Calculated properties

We ran r2SCAN on HSE06 geometries on the N–Cl complex (N_O–Cl_O) in monoclinic zirconia in #14 (charge -1, spin 1/2, on the O site with 4 Zr at a mean 2.21 Å and the O site with 3 Zr at a mean 2.09 Å, about C1 symmetry, nucleus: Zr with 7 O at 2.06 to 2.30 Å, 5.56 Å from the atom with the most spin) (remark: not checked against measurements) and found that its ⁹¹Zr quadrupole coupling constant C_Q is -25.2 MHz.
When the Sr–Mg complex (Sr_Hf–Mg_Hf) in HZO in #7 (polar orthorhombic phase, Hf and Zr in alternate (001) planes, charge -1, spin 1/2, about C1 symmetry, nucleus: Zr with 7 O at 2.04 to 2.50 Å, 3.46 Å from the atom with the most spin) is calculated with DD-PBE0 on HSE06 geometries (remark: this charge is never the stable one), the ⁹¹Zr quadrupole coupling constant C_Q is -66.7 MHz and the local spin population from Voronoi analysis is -0.002 electrons.